- β-Ga2O3 (C2/m), Zr on Ga's site next to a vacancy of Ga, on the Ga site with 4 O neighbours at a mean 1.84 Å and the Ga site with 4 O neighbours at a mean 1.84 Å, net spin 2 μB at charge 0 and 1 μB at charge -1: HISS (remark: it has rearranged away from the named sites; one charge is never the lowest (negative U); such barriers missed their lab check, and real ones can be far lower) Marcus capture barrier (electron capture at charge 0) 0.32 eV
- clean monoclinic ZrO2(-111) surface, surface Zr atom (bonded to 6 O, and to N of the adsorbate; 1.1 Å below the adsorbate-free surface's top heavy atom; one of 4 alike) beside the adsorbed product of the step Hf(NMe2)3* → Hf(NMe2)2* + NMe2* (earlier: Hf(NMe2)4 dissociates at its bond to NMe2), 0.75 nm⁻² coverage: r2SCAN on r2SCAN+rVV10 geometries (remark: the product may have lower forms) Bader charge of Zr (ground state) 2.61 e, Bader charge of Zr (with the core hole, counting its charge) 2.62 e, range of the initial-state Zr 3d5/2 shifts over the like atoms (highest less lowest) 0.33 eV